DFT results

We ran r2SCAN+rVV10 on a neutral Rh vacancy (next to 8 Al, 2 Co and 4 Rh) in RuRh3Co2Al6 (space group P4/mmm) (48-atom cell) and found that its N(E) within ~0.4 eV of E$_F$ is 0.319 states/eV per atom, its spin polarisation of the electronic states near the Fermi level is 16.72 %, its net μ$_{spin}$ per cell is 3.197 μB and its max. atomic spin moment m$_s$ is 0.645 μB.